DFT results

| compound | symmetry | case | functional | remark | ionization potential (IP) [eV] | experimental value |
|---|---|---|---|---|---|---|
| monoclinic Ir2SbAsS2 (001) surface | No. 4 | t_film = 17.7 Å | LDA | - | 5.20 | - |
| Bi2Sb2Se3Te3 | - | neutral tellurium antisite on the selenium site (TeSe) (next to 3 Bi and 3 Sb) in a sheet, 20-atom supercell | PBE | doubtful | 5.67 | - |
| trigonal Al3PAs2 (11-20) surface | No. 156 | t_film = 4.0 Å | PBE | - | 5.76 | - |
| Bi2As2Se3Te3 | - | two-dimensional (2D) nanosheet | PBE | doubtful | 5.59 | - |
| rhombohedral GST-124 (GeSb2Te4) | No. 160 | two-dimensional (2D) nanosheet, 1L | optB88-vdW | doubtful | 4.78 | - |
| orthorhombic Pb2SnSeTe2 (100) surface | No. 44 | t_film = 4.4 Å | HSE06 | - | 4.73 | - |
| orthorhombic tridymite (SiO2) | C2221 | (110) surface, 13.1 Å film | r²SCAN+D3(BJ) | - | 7.24 | SiO2 (amorphous): ionisation energy = 9.4 eV |
| tetragonal InAl2Sb3 (100) surface | No. 119 | t_film = 11.1 Å | PBEsol | - | 4.72 | - |
| ZnInAlS4 | R3m | (11-20) surface, 9.9 Å film | PBE | - | 5.76 | - |
| wurtzite aluminium nitride (10-10) surface | - | t_film = 10.8 Å | HSE06@PBE | - | 6.53 | AlN (P63mc): ionisation energy = 9.5 eV (air-exposed epitaxial film, unchanged after sputter and anneal, synchrotron ARUPS) |
| 3R-MoSSe | No. 160 | two-dimensional (2D) nanosheet, 1L | HSE06 | doubtful | 6.44 | - |
| orthorhombic Sc5InN6 (010) surface | No. 65 | t_film = 13.7 Å | PBE | - | 3.91 | - |
| Mo3Se5Te | Cm | sheet, 1 layer | r²SCAN+D3(BJ) | doubtful | 5.25 | - |
| trigonal Al3NPAs (11-20) surface | No. 156 | t_film = 7.3 Å | LDA | - | 5.47 | - |
| rock-salt lead monotelluride (110) surface | No. 225 | t_film = 18.2 Å | PBEsol | - | 4.72 | PbTe (Fm-3m): ionisation energy = 5 eV (sum of gap and electron affinity) |
| SrBiO2Cl | Cmcm | (100) surface, 5.7 Å film | PBE+D3(BJ) | - | 6.00 | - |
| monoclinic Bi2Sb2SeS3Te2 | No. 6 | two-dimensional (2D) nanosheet, 2L | PBE+D3(BJ) | doubtful | 5.42 | - |
| GaAlNAs | R3m | (11-20) surface, 3.5 Å film | PBE | - | 5.43 | - |
| orthorhombic silver(I) nitrite (AgNO2) | No. 44 | two-dimensional (2D) nanosheet, 2L | r²SCAN+D4 | - | 6.61 | - |
| diamond cubic elemental silicon (001) surface | No. 227 | film thickness: 8.2 Å, termination: H | AM05 | - | 5.08 | - |
| wurtzite indium monoantimonide (11-20) surface | - | t_film = 4.6 Å | PBEsol | - | 5.01 | InSb (F-43m): ionisation energy = 4.77 eV (photothreshold) |
| rock-salt KCl | Fm-3m | (001) surface, 18.7 Å film | PBEsol | - | 6.25 | KCl (Fm-3m): ionisation energy = 8.72 eV (photoelectric threshold) |
| tetragonal zirconium oxide (100) surface | - | t_film = 5.4 Å | PBE | - | 4.74 | - |
| trigonal Cd2SeTe (11-20) surface | No. 156 | t_film = 6.8 Å | PBEsol | - | 5.66 | - |